First-principles data

Ag2In2Se3S (space group C2); HSE06+D3; formation energy: -0.5 eV/atom
Ag40Au15Hg (space group P1), dilute Hg solute; r2SCAN (remark: with the Hg on Ag); heat of solution of the dopant: 0.08 eV; heat of solution of the dopant at saturation: 0.08 eV; change of volume by one atom of the dopant: 3.7 Å³; binding energy of the dopant with a vacancy: 0.16 eV
inverse perovskite Ti3InN, (100) facet; r2SCAN (remark: on the Ti2N side of (100), with the saddle 2.09 eV below the gas); barrier to splitting gaseous N2 in r2SCAN: 0.00 eV
lithium calcium orthosilicate (Li2CaSiO4) (space group I-42m); HSE06; computed least direct gap: 7.73 eV
La2ZnO4 (space group Pnma); r2SCAN+D4; density: 5.66 g/cm³; energy above competing phases: 48 meV/atom
double perovskite barium magnesium tungstate (space group Fm-3m), (110) facet; PBEsol; surface energy: 1.1 J/m2
ScNi5 (space group P6/mmm); r2SCAN; mean energy of a set of vacancies: 1.66 eV
LiNi3AlO5 (space group Cm), (010) surface, slab: large; the study of adsorption in HSE06 (starting from r2SCAN's structures); adsorption energy of H by HSE06: 1.04 eV
uranium diarsenide (UAs2) (space group P4/nmm); r2SCAN+rVV10; magnetic moment: 0.0 μB/atom
zinc polonide (ZnPo) (space group F-43m); r2SCAN (remark: without spin-orbit coupling); computed band gap: 0.1 eV
Cs8MnAu8I15Br8 (space group P1); HSEsol; magnetic moment: 0.1 μB/atom
hafnium triselenide (HfSe3) (space group P2_1/m); HSE06; computed band gap: 0.9 eV [experimental value: optical gap 1.02 eV (ZrSe3 type, diffuse reflectance spectroscopy)]
BaCa2I6 (space group P-31m); r2SCAN+rVV10; computed band gap: 4.2 eV
Ni4Nb2O9 (space group Pbcn); r2SCAN+U+rVV10; bulk modulus: 185 GPa
Sr4Ca11AgO16 (space group I4/mmm); r2SCAN; volume: 15 Å³/atom
Zn4SeS3 (space group P-43m), (110) facet; band alignment in G0W0 (on r2SCAN's bands); ionisation energy by G0W0: 7.19 eV; electron affinity by G0W0: 3.80 eV; margin for making hydrogen at pH 7 by G0W0: 0.23 eV; margin for making oxygen at pH 7 by G0W0: 1.94 eV; limiting margin for splitting neutral water by G0W0 at the most stable face: 0.23 eV